| compound | functional | remark | log10 of the forward rate coefficient in s⁻¹ at 200 °C | log10 of the forward rate coefficient in s⁻¹ at 300 °C | log10 of the forward rate coefficient in s⁻¹ at 400 °C | base-10 logarithm of the per-site reverse rate constant in s⁻¹ at 300 °C and unit coverages |
|---|---|---|---|---|---|---|
| breakdown of RuH(PF2)(PF3)2 already adsorbed on ruthenium (0001) into RuH(PF2)(PF3)* and PF3* | harmonic transition-state theory on optB88-vdW//rev-vdW-DF2 | the same calculation in rev-vdW-DF2 missed its lab check on barriers; an earlier saddle may be higher | 5.9 | 7.1 | 7.9 | 6.5 |
| CF3* dissociation to CF2* + F* at the (110) surface of molybdenum | harmonic transition-state theory on rev-vdW-DF2 | this method missed its lab check on barriers; further bonds break past the saddle | 12.3 | 12.5 | 12.6 | 2.6 |